Computed values

Formula  Symmetry  System  Theory  Median energy of the optical transitions [eV]
SnMgP2O8  C2/m  -  DFT-HSE06  14.07
Ca3SeC3  P-6m2  -  DFT-HSE06  6.318
GeS2  P42/nmc  -  r²SCAN+D3(BJ)  6.305
W2CuYO8  P-1  -  GW (G0W0 from r²SCAN)  7.636
BaSiS3  C2/m  -  HSE12+SOC  8.224
ordered Ge1.5Si1.5N4  P-6  Pb-for-Ge substitution, substitution level 1/6  TASK  10.45
ZnLi4N2  C2/m  -  DD-r²SCANH  6.638
Pb4Ca2Te3Se3  Pmmm  -  DFT-PBEsol  2.763